Computed values

We ran HSE06 (relaxed in HSE06) on a-InGaZnO4 with interstitial H (N = 168 atoms, sample 8) (remark: a learned potential made the glass; not checked against measurements; the RPA puts such levels lower in energy) and found that its transition level below conduction band (+1/-1, between each charge's most stable site, counting only the hydride at -1) is -0.84 eV and its transition level below conduction band (+1/-1, between each charge's most stable site) is -0.62 eV.